First-principles data

We ran r²SCAN on BGeSc in Cmcm, orthorhombic and found that its formation energy is -0.46 eV per atom.
We ran r²SCAN on Al2CrO6 in R3m, rhombohedral and found that its formation energy is -2.50 eV per atom.
We ran GGA-PBE on Mo3Re in Pm-3n, cubic and found that its formation energy is 0.01 eV per atom.
We ran r²SCAN on Mg2PdPt in I4/mmm and found that its formation energy is -0.83 eV per atom.
We ran r²SCAN on RbHfF5 in P212121 and found that its formation energy is -3.81 eV per atom.
When N2NaNb in P63/mmc, hexagonal is calculated with r²SCAN+rVV10, the formation energy is -1.02 eV per atom.
When CaIr2Ge2 in I4/mmm is calculated with r²SCAN+rVV10, the formation energy is -0.72 eV per atom.
When KZnSn in P63/mmc is calculated with r²SCAN+rVV10, the formation energy is -0.11 eV per atom.
We ran r²SCAN on BBaBeP2 in Pmc21, orthorhombic and found that its formation energy is -0.54 eV per atom.
When ScMgRh2 in Fm-3m is calculated with GGA-PBEsol, the formation energy is -0.76 eV per atom.
We ran r²SCAN on Ge2NiV5 in I4/mcm, tetragonal and found that its formation energy is -0.35 eV per atom.
When BBa2F2NaO3 in P-421m, tetragonal is calculated with r²SCAN, the formation energy is -3.14 eV per atom.
When Ba3BiP in P-6m2, hexagonal is calculated with r²SCANh, the formation energy is -1.04 eV per atom.
When Mg3Ni2AuH3 in Pmmm is calculated with GGA-PBE, the formation energy is -0.29 eV per atom.
We ran r²SCAN+rVV10 on AgBr4Cl2Cs2Ge in I4/mmm, tetragonal and found that its formation energy is -1.32 eV per atom.
We ran GGA-PBEsol on BaCuP2Zn in I-4m2, tetragonal and found that its formation energy is -0.62 eV per atom.
When AsF2O2Sb in P-1, triclinic is calculated with r²SCAN+D4, the formation energy is -1.83 eV per atom.
We ran r²SCAN on yttrium trifluoride in Pm-3m, cubic and found that its formation energy is -4.38 eV per atom. When YF3 (Pnma) is measured, the formation enthalpy is -1718.8 kJ/mol (298 K).
We ran r²SCAN+rVV10 on CdSe2Tl2 in P-4m2, tetragonal and found that its formation energy is -0.50 eV per atom.
When HgK2Te2 in C2/m, monoclinic is calculated with r²SCAN+rVV10, the formation energy is -0.84 eV per atom.
When AgBiLi2 in Fm-3m, cubic is calculated with r²SCAN, the formation energy is -0.36 eV per atom.
When In7Pt3 in Im-3m, cubic is calculated with r²SCAN, the formation energy is -0.54 eV per atom.
We ran r²SCAN+rVV10 on Bi2Cs2IPt2 in I4/mmm, tetragonal and found that its formation energy is -0.70 eV per atom.
We ran r²SCAN+rVV10 on As5Ge5KP2 in Pmc21, orthorhombic and found that its formation energy is -0.14 eV per atom.